(0001)-oriented hexagonal La2O3 with a hydroxylated surface carrying 10.0 OH sites per nm², surface O atom (bonded to 5 La; 3.3 Å below the adsorbate-free surface's top heavy atom) beside the adsorbed product of the step O-H* + AlCl3 → O-AlCl2* + HCl, adsorbed at an areal density of 0.83/nm² | r²SCAN+rVV10 (remark: one of several forms of this termination; the surface is metastable, as it has a lower form; the product may have lower forms) | shortest O-La bond distance: 2.44 Å | O-La bond length (max): 2.98 Å